Compound  Symmetry  Functional  Result
Li3CuNp2Se6  C2/m  DFT (r2SCAN)  Cu–Se nearest-neighbor distance 2.78 angstrom; Li–Se nearest-neighbor distance 2.80 angstrom; Np–Se nearest-neighbor distance 2.82 angstrom
ZrPt2Si2  P4/nmm, tetragonal  DFT (r2SCAN)  Pt–Si nearest-neighbor distance 2.34 angstrom; Zr–Si nearest-neighbor distance 2.91 angstrom
Zn4As2Se  Cmcm  DFT (r2SCAN)  Zn–As nearest-neighbor distance 2.36 angstrom; Zn–Se nearest-neighbor distance 2.42 angstrom
CsRbYb2Bi2  P4mm, tetragonal  r2SCAN+rVV10  Yb–Bi nearest-neighbor distance 3.20 angstrom; Cs–Bi nearest-neighbor distance 3.87 angstrom; Rb–Bi nearest-neighbor distance 3.90 angstrom